WMoGe4 [P4/mmm, tetragonal], (1 1 0) slab, 11.7 Å thick film / r2SCAN+SOC / theoretical band gap E_g 0.00 eV
InGa2Al3P6 [C2, monoclinic], (1 0 0) slab, 11.7 Å thick film / HSE06 / theoretical band gap E_g 1.92 eV
K2PtI4 [P4/mmm, tetragonal] / LDA / theoretical band gap E_g 1.04 eV
CsAlTe2 [C2/c, monoclinic] / HSE06 / theoretical band gap E_g 2.82 eV